DFT results

1. fluorinated (-111) facet of m-HfO2 carrying 18.3 F per square nanometre, reaction Hf(C2H5)3* + F* + Zn(C2H5)2(g) → Hf(C2H5)4* + ZnF(C2H5)(g) at a top Hf atom (originally bonded to 6 F; already out on the surface, 6.3 Å from its lattice site), rebuilt surface structure, A_cell = 1.31 nm²: RPBE//r2SCAN+rVV10 (remark: not checked against measurements; includes a rearrangement of the surface; the surface has many rebuilt forms, and lower ones may exist; the surface is metastable, as it has a lower form) reaction energy of the ligand's uptake 2.18 eV
2. SnF4(001), reaction Sn(C2H5)2* + F* + Zn(C2H5)2(g) → Sn(C2H5)3* + ZnF(C2H5)(g) at a top Sn atom (originally bonded to 6 F), 1.65 nm² cell: RPBE//r2SCAN+rVV10 (remark: not checked against measurements; a state may be metastable) reaction energy of the ligand's uptake -0.99 eV